the gas-phase protolysis Ir(acac)(cod) + HI → Ir(cod)I + Hacac, Hacac: acetylacetone (enol), acac: acetylacetonate, cod: 1,5-cyclooctadiene; ωB97X-D3(BJ); reaction entropy ΔSr (298 K, 1 bar): 55.6 J/(mol K); ZPE contribution to the enthalpy of reaction: 11.5 kJ mol⁻¹
the gas-phase silylation Al(C2H5)3 + SiH4 → Al(C2H5)2(SiH3) + C2H6; ωB97X-D3(BJ); reaction entropy ΔSr (298 K, 1 bar): 21.8 J/(mol K); ZPE contribution to the enthalpy of reaction: 9.2 kJ mol⁻¹
gas-phase protolysis Ru(C2H5)Cp(CO)2 + CH3OH → Ru(CH3O)Cp(CO)2 + C2H6; ωB97X-D3(BJ); reaction entropy ΔSr (298 K, 1 bar): -15.3 J/(mol K); ZPE contribution to the enthalpy of reaction: -2.7 kJ mol⁻¹
gas-phase reaction Ru(C2H5)Cp(CO)2 + Si(OH)(NH2)3 → Ru(OSi(NH2)3)(C2H5)(CO)2 + CpH, second reactant: a molecular model of a silanol on nitride; surface modeled: silicon nitride; ωB97X-D3(BJ) (remark: the new group bends back onto the metal, which a surface may not allow); reaction entropy ΔSr (298 K, 1 bar): -16.6 J/(mol K); ZPE contribution to the enthalpy of reaction: 0.7 kJ mol⁻¹